Simulation summary

amorphous In-Ga-Zn oxide (In:Ga:Zn = 4:1:1), O atom (of a hydroxyl; neighbours Ga at 2.05 Å (which has 6 O), In at 2.26 Å (5 O), In at 2.34 Å (6 O); H at 0.991 Å; 0.99 Å from the defect) at interstitial H (charge +1; as a hydroxyl; nearest metals Ga at 2.7 Å, In at 2.7 Å, In at 2.8 Å, In at 2.9 Å and In at 3.0 Å); LAK ΔSCF on r2SCAN geometries (remark: a learned potential made the glass; includes a lasting rearrangement of the glass; without the cell's charged background, about 0.2 eV higher per unit of positive charge); core-level O 1s binding-energy shift (relative to its element's mean in the defect-free film) 1.83 eV
diamond (111) slab with every top-layer C capped by a single H, gain peak (mostly the antisymmetric deformation of CH3 bonded to N; the higher in wavenumber of 2 such) in the infrared difference spectrum (after less before, reacting groups only, field normal to the surface, 20 cm-1 line width) of the step C-H* + Hf(NMe2)4 → C-Hf(NMe2)3* + HNMe2, computational cell 0.9 nm² in area; r2SCAN+rVV10 (remark: the product may have lower forms); harmonic wavenumber 1501 cm-1
hydroxylated rutile SnO2(110) with 4.7 terminal and 4.7 bridging OH groups per nm², reaction O-H* + SiMe3(NMe2) → O-SiMe3* + HNMe2 (first ligand exchange), slab model with a 1.29 nm² lateral cell; RPBE//r2SCAN+rVV10 (remark: r2SCAN+rVV10 missed its lab check on barriers; a barrierless path may exist; a higher saddle may lie on the way; a lower path may exist; sensitive to the slab's thickness; the saddle covers only a later part of the step; the saddle covers only part of the step); reverse barrier (from the adsorbed products) 1.18 eV
Mo(110) surface with a 1/2 ML (2×1) oxygen overlayer in threefold sites, C atom (bonded to 3 H and C; C-C 1.53 Å; one of 3 alike) of intact adsorbed Hf(NEtMe)4, surface coverage 0.55 nm⁻²; RPBE ΔSCF on r2SCAN+rVV10 geometries (remark: its lab check passed, but had no case like this; at best metastable, as a reacted form is lower); core-level C 1s binding energy (from the Fermi level, calibrated to one measured line) 284.65 eV
gas-phase dissociative ionization e⁻ + Me2NNH2 → NMe2⁺ (rearranged) + NH2 + 2 e⁻, parent molecule: 1,1-dimethylhydrazine; CCSD(T)//ωB97X-D3(BJ); thermochemical threshold energy at 0 K 8.31 eV
non-crystalline In-Ga oxide of metal composition In:Ga = 2:1, O atom (bonded to 2 In and 1 Ga; 2.84 Å from the defect) at an O vacancy holding two H (charge +2; as one H on metal and a hydroxyl; the missing O was bonded to 1 In and 2 Ga; nearest metals Ga at 1.8 Å, Ga at 2.0 Å, In at 2.6 Å, In at 3.3 Å and In at 3.3 Å); LAK on r2SCAN geometries (remark: such values missed their lab check; a learned potential made the glass; includes a lasting rearrangement of the glass); quadrupole coupling C_Q of ¹⁷O 2.93 MHz
gaseous NiO2, name: nickel dioxide; G0W0@ωB97X-D3(BJ)//ωB97X-D3(BJ) (remark: not checked against measurements; a ground state's spin is unsure); binding energy of occupied level 1 (counted from the highest, with levels of like energy grouped) 11.1 eV; binding energy of occupied level 2 (counted from the highest, with levels of like energy grouped) 11.7 eV; binding energy of occupied level 3 (counted from the highest, with levels of like energy grouped) 11.8 eV; binding energy of occupied level 4 (counted from the highest, with levels of like energy grouped) 12.1 eV; binding energy of occupied level 5 (counted from the highest, with levels of like energy grouped) 12.3 eV; binding energy of occupied level 6 (counted from the highest, with levels of like energy grouped) 12.3 eV
wurtzite AlN [P63mc], Ti on Al's site, net spin 0 μB at charge +1 and 1 μB at charge 0; r2SCAN (remark: such energies were too low in their lab check); vertical emission energy if radiative (electron capture at charge +1) 0.88 eV; vertical photoionization energy (electron release from charge 0) 2.47 eV; vertical emission energy if radiative (hole capture at charge 0) 2.43 eV; vertical photoionization energy (hole release from charge +1) 4.02 eV
a-InGaZnO4 (cooling rate 270 K/ps), O atom (neighbours Zn at 1.94 Å (which has 4 O), Zn at 2.05 Å (4 O), In at 2.07 Å (5 O), Zn at 2.13 Å (4 O); 1.94 Å from the defect) at an O vacancy (charge +2; the missing O was bonded to 1 In, 1 Ga and 1 Zn; nearest metals Zn at 1.9 Å, In at 2.2 Å, Zn at 2.5 Å, Ga at 3.1 Å and Zn at 3.4 Å), spectral broadening 1 eV, measured ZnO peak used as the energy calibration standard; r2SCAN with a full core hole (remark: such values missed their lab check; a learned potential made the glass; includes a lasting rearrangement of the glass); onset of the O K-edge absorption (where the cross-section reaches 0.25 Mb) 531.61 eV; centroid of the O K-edge absorption (over 528 to 548 eV) 538.67 eV; peak energy of the O K-edge absorption (1st of 4 peaks) 533.7 eV; peak energy of the O K-edge absorption (2nd of 4 peaks) 539.3 eV; peak energy of the O K-edge absorption (3rd of 4 peaks) 542.8 eV; peak energy of the O K-edge absorption (4th of 4 peaks) 545.4 eV
non-crystalline In-Zn oxide of metal composition In:Zn = 1:1, O atom (bonded to 1 In and 3 Zn; to 2 In and 2 Zn without the defect; 2.40 Å from the defect) at an O vacancy holding one H (charge +1; as H on metal; the missing O was bonded to 2 In and 2 Zn; nearest metals Zn at 1.9 Å, In at 2.1 Å, In at 2.2 Å, Zn at 2.3 Å and Zn at 3.0 Å); r2SCAN (remark: not checked against measurements; a learned potential made the glass; without the cell's charged background, about 0.2 eV higher per unit of positive charge; with the core hole its sign may differ); initial-state O 1s binding-energy shift (relative to its element's mean in the defect-free film) 0.25 eV; initial-state O 1s binding-energy shift (relative to the same atom without the defect) 0.34 eV
stepped Ta(110) surface with a single Zn adatom at a close-packed step; RPBE (remark: the same calculation in r2SCAN+rVV10 missed its lab check on metal adatoms); adsorption energy at the step's foot, from the free atom (negative if bound) -1.477 eV
aqueous-phase Si-Si bond-breaking reaction of HF with Si(OH)3-Si(GeH3)3 (a model compound for SiGe), 3 additional explicit H₂O, etchant at 1 mol L⁻¹, associative reaction path; ωB97M-V/SMD//B3LYP-D4 (remark: this method missed its lab check); Gibbs energy of the reactant complex relative to the separated reactants (25 °C) 16.6 kJ/mol; Gibbs energy of the first transition state relative to the separated reactants (Si-F forms and H transfer, 25 °C) 51.6 kJ/mol; Gibbs energy of the first intermediate relative to the separated reactants (adduct, 25 °C) 33.4 kJ/mol; Gibbs energy of the second transition state relative to the separated reactants (Si-Si breaks, 25 °C) 58.7 kJ/mol; Gibbs energy of the second intermediate relative to the separated reactants (with the bond broken and a new group on the center, 25 °C) 38.7 kJ/mol; Gibbs energy of the third transition state relative to the separated reactants (3 H transfers, 25 °C) 49.9 kJ/mol
bare (111)-oriented platinum surface, O atom (bonded to H and C) of intact adsorbed HCOOH, surface coverage 0.94 nm⁻²; RPBE ΔSCF on r2SCAN+rVV10 geometries (remark: not checked against measurements); core-level O 1s binding-energy shift (relative to O bonded to H and C in gaseous HCOOH, after adding the adsorbate-free surface's work function) -2.11 eV
bare (0001) β-Si3N4, C atom (bonded to H and 2 C; one of 4 alike) of intact adsorbed ZrCp(NMe2)3, surface coverage 0.67 nm⁻²; r2SCAN+rVV10 (remark: the surface is metastable, as it has a lower form; partly dissociated, with a bond stretched by over 18%); bond length C-H 1.08 Å; shortest bond length C-C 1.37 Å; longest bond length C-C 1.43 Å; height above the adsorbate-free surface's top heavy atom 5.3 Å
gaseous Mo(CH3)2Cl3; ωB97X-D3(BJ); dipole moment 0.54 D
non-crystalline Ga-Zn oxide of metal composition Ga:Zn = 1:1, Zn atom (bonded to 4 O at 1.95 to 2.01 Å) (the higher in coupling of 2 such), sample 4, generated by quenching, no defect introduced; HSE06 on r2SCAN geometries (remark: such values missed their lab check; a learned potential made the glass); quadrupole coupling C_Q of ⁶⁷Zn 19.5 MHz
non-crystalline In-Ga oxide of metal composition In:Ga = 1:2, O atom (bonded to 3 Ga; 3.18 Å from the defect) at an O vacancy with two H 3.5 and 4.1 Å away (charge 0; as two H on metals; the missing O was bonded to 1 In and 2 Ga; the metals nearest to the vacant site are Ga at 2.0 Å, In at 2.0 Å, Ga at 2.3 Å, In at 3.0 Å and In at 3.5 Å); HSE06 on r2SCAN geometries (remark: such values missed their lab check; a learned potential made the glass); quadrupole coupling C_Q of ¹⁷O 6.53 MHz
clean wurtzite ZnO(10-10), C atom (in C3H9Si; bonded to 3 H and Si; C-Si 1.86 Å; one of 2 alike) of reacted SiMe3Cl (split into C3H9Si (on O) and Cl (on Zn)), surface coverage 0.75 nm⁻²; PBEsol ΔSCF on r2SCAN+rVV10 geometries (remark: its lab check passed, but had no case like this; other products may be lower); core-level C 1s binding energy (from the vacuum level of the adsorbate-free surface, calibrated to one measured line) 289.10 eV
rhombohedral perovskite LaAlO3, Cl_i defect; r2SCAN; Bader charge of the Cl atom (defect charge +3) 0.73 e
SiH3N(CH3)2* → N(CH3)2* + SiH3* on the (100) face of CoSi, Co/Si-terminated, with 1.9 Cp nm⁻² preadsorbed, slab area 1.56 × 10⁻¹⁴ cm² per cell; harmonic transition-state theory on RPBE//rev-vdW-DF2 (remark: may be too fast, as any rise to the separated fragments isn't counted); log10 of the reaction probability per collision from the gas (300 °C, if the layer doesn't block it) -10.9
non-crystalline Ga-Zn oxide of metal composition Ga:Zn = 1:2, Ga atom (bonded to 4 O; 3.89 Å from the defect) at an O vacancy holding one H (charge -1; as H on metal; the missing O was bonded to 1 Ga and 3 Zn; nearest metals Zn at 1.3 Å, Ga at 1.7 Å, Zn at 2.0 Å, Zn at 2.1 Å and Zn at 3.2 Å); r2SCAN (remark: not checked against measurements; a learned potential made the glass; it may ionize in a larger cell; metals trap two of the electrons, and in HSE06 such forms are almost never as stable as charge +1; without the cell's charged background, about 0.2 eV higher per unit of positive charge; with the core hole its sign may differ); initial-state Ga 1s binding-energy shift (relative to its element's mean in the defect-free film) -0.01 eV; initial-state Ga 1s binding-energy shift (relative to the same atom without the defect) 0.03 eV
a single N adatom on Au(111); r2SCAN+rVV10 (remark: this method missed its lab check on barriers); hopping diffusion barrier in the easiest direction 0.665 eV
reaction N2H4* → 2 NH2* on Rh(111) precovered with 2.5 Me-amd per nm², 1.57 nm² cell, Me-amd: N,N'-dimethylacetamidinate; optB88-vdW//rev-vdW-DF2 (remark: the same calculation in rev-vdW-DF2 missed its lab check on clean surfaces' barriers); activation barrier from the adsorbed reactant 0.55 eV; reverse activation barrier from the separately adsorbed products 1.83 eV
a-SiC:H with 42 at.% H (modeled as Si40C44H60), reaction Si-C + H2S → Si-SH + H-C of one molecule with one Si-C bond, representative Si–C bond of 1.9 Å, attacked Si 4-coordinated by C, leaving C bonded to 2 H and 2 Si at 106°, 108° and 109° to the bond, transition state; r2SCAN+rVV10 (remark: the glass is a bond-switching model; other bonds change too; the highest of 2 saddles); distance from the attacked Si to the leaving C 3.10 Å; distance from the attacked Si to the molecule's S 2.69 Å; distance from the molecule's S to the transferred H 2.48 Å; distance from the leaving C to the transferred H 1.09 Å
pristine rutile GeO2(110) after adsorption of 1.9 HCl/nm², periodic surface cell, 1.07 nm² in area; r2SCAN+rVV10 (remark: from a provisional projection; sensitive to the slab's thickness); mean Cl-Ge ICOHP (added Cl bonded to 1 Ge) -5.70 eV; mean Cl-Ge bond order ICOBI (added Cl bonded to 1 Ge) 0.70
amorphous In-Ga oxide (In:Ga = 3:1), O atom (of a hydroxyl; neighbours In at 2.18 Å (which has 6 O), In at 2.20 Å (5 O), In at 2.33 Å (6 O); H at 0.971 Å; 0.97 Å from the defect) at interstitial H (charge +1; as a hydroxyl; nearest metals In at 2.7 Å, In at 2.7 Å, In at 2.8 Å, Ga at 3.1 Å and In at 3.5 Å); HSE06 ΔSCF on r2SCAN geometries (remark: a learned potential made the glass; without the cell's charged background, about 0.2 eV higher per unit of positive charge); core-level O 1s binding-energy shift (relative to its element's mean in the defect-free film) 2.10 eV
hexagonal La2O3 [P-3m1, trigonal], Ti_La defect, total magnetic moment 1 μB for q = 0 and 0 μB for q = -1, metastable configuration at q = -1; HISS (remark: a lower electronic state was found; the host also self-traps holes; such values missed their lab check); vertical emission energy if radiative (hole capture at charge -1) 4.53 eV
aqueous [Ru(C3H4N2)2(OH)(H2O)3]²⁺ ion, octahedral, doublet, ligand bound by 2 ring N, protonated at ring N ×2; ligand, in any protonation state: imidazole; B3LYP-D4/C-PCM with no outer waters; highest harmonic wavenumber 3806 cm-1
hafnium boride HfB2 [P6/mmm, hexagonal], Rh impurity, chemical potentials bounded by the elemental phases or spontaneous vacancy formation, competing compounds not considered; RPBE on r2SCAN geometries (remark: not checked against measurements; may not be converged with the cell's size; this route is in doubt); equilibrium activation energy of diffusion as an interstitial, from its most stable site (Hf-rich) 8.13 eV; equilibrium activation energy of diffusion as an interstitial, from its most stable site (B-rich) 9.32 eV
the gas-phase protolysis GaF3 + (CH3)3CNH2 → Ga((CH3)3CNH)F2 + HF; CCSD(T)//ωB97X-D3(BJ); reaction enthalpy at 298 K 11.4 kJ/mol
non-crystalline In-Ga oxide of metal composition In:Ga = 1:5, Ga atom (bonded to 4 O; 3.88 Å from the defect) at an O vacancy (charge 0; the missing O was bonded to 3 Ga; nearest metals Ga at 1.5 Å, Ga at 1.5 Å, Ga at 3.4 Å, Ga at 3.7 Å and Ga at 3.7 Å); r2SCAN (remark: not checked against measurements; a learned potential made the glass; includes a lasting rearrangement of the glass; with the core hole its sign may differ); initial-state Ga 1s binding-energy shift (relative to its element's mean in the defect-free film) -0.22 eV; initial-state Ga 1s binding-energy shift (relative to the same atom without the defect) -0.31 eV
GaN(0001) carrying 3 Cl per 4 outermost Ga, one impact of a neutral 35 eV Ar atom, normal incidence, impact parameter 1.42 Å to Cl (1.8 Å above the top) and 0.16 Å to Ga (0.1 Å below the top), slab at 0 K; r2SCAN molecular dynamics (remark: one trajectory, not a mean); greatest depth of the Ar (below the host's highest atom, negative above it) -0.86 Å; closest approach of the projectile to any Cl atom 1.83 Å; closest approach of the projectile to any Ga atom 1.65 Å; closest approach of the projectile to any N atom 1.93 Å